HSE06 hybrid DFT predicts that SnPtO4 [Fdd2] (remark: doubtful: it includes the strain energy of another functional's geometry) has a ΔE_mix vs. Pnnm PtO2 and Pnnm SnO2 of 3.771 meV atom⁻¹.